Computed values

With PBEsol on rescaled r2SCAN geometries, we obtain for brittle cleavage parallel to the (001) crystallographic plane of Bi2O2Se (bismuth oxyselenide) (I4/mmm) (anti-ThCr2Si2-type structure, cut between atomic planes 1.81 Å apart, with Se outermost on one side and Bi on the other) (remark: not checked against measurements) a maximum traction under rigid separation (estimated at the r2SCAN peak-traction opening) of 14.4 GPa.